First-principles data

Compound	System	Theory	O-H distance at the transition state (a bond that the reaction breaks) [Å]	Lower bound on the transition state's imaginary frequency [cm-1]	Zero-point correction to the transition-state energy (relative to the separated reactants) [eV]
clean Ru(0001)	reaction iPrOH → OiPr* + H* (by O-H scission; iPrOH = isopropanol), slab cell with a surface area of 1.01 nm²	r2SCAN+rVV10	1.42	1209	-0.26
bare Cu(111)	reaction HCOOH → O2CH* + H* (by O-H scission), 0.88 nm² cell	r2SCAN+rVV10	1.49	1029	-0.20